Computed values

W in Pm-3n (A15 structure, in shear on (001) along [110], other stresses relaxed) was studied in r2SCAN meta-GGA (remark: the structure may change to another form before the highest stress; past the first instability in r2SCAN), where its deformation energy (29.8% strain in shear) equals 411.5 meV/atom, its deformation energy (31.5% strain in shear) equals 449.1 meV/atom, its deformation energy (35% strain in shear) equals 525.2 meV/atom, its deformation energy (38.5% strain in shear) equals 605.2 meV/atom, its deformation energy (42% strain in shear) equals 690.3 meV/atom and its deformation energy (43.8% strain in shear) equals 734.5 meV/atom.